Nb6C2ON3 (Cm), -1.2% biaxial strain in the (001) plane by r²SCAN => frequency of the lowest Γ-point optical mode (negative values denote imaginary frequencies) 186.4 cm^-1
Sc4C2SbAs (P-6m2) by optB88-vdW => V/N 17 A^3/atom
tetragonal MgPdZn2 (I4/mmm, #139) by PBEsol => orientation-averaged ρλ product 12.04 10⁻¹⁶ Ω m², ab-plane ρ × λ 10.56 10⁻¹⁶ Ω m², product of resistivity and electron mean free path along the c direction 16.77 10⁻¹⁶ Ω m², Voigt-Reuss-Hill Poisson ratio ν_VRH 0.325
tetragonal AlMgNi2 (P4/mmm, #123) by PBEsol => resistivity ρ at 300 K 6 μΩ·cm